Ta4HfW5 (P4/mmm)
functional: PET-OMat-S (machine-learned potential)
lowest zone-centre optic mode frequency (negative when imaginary): 36.67 1/cm

NbV4Co5 (P4/mmm), in the NbV4Rh5 lattice
functional: LDA
density of electronic states g(E) within roughly 0.2 eV on either side of the Fermi level: 1.419 states/eV per atom